## Pt2IrRuLa8 (P2/m), neutral missing platinum atom (V_Pt), 24-atom cell
DFT (r2SCAN) results
average outward movement of the atoms coordinating the defect site: -0.010 angstrom
maximum host-atom displacement: 0.131 angstrom